Calculated properties

[r²SCAN] Mn₂NdBaO₅ (space group P4/mmm): E_f = -2.78 eV atom⁻¹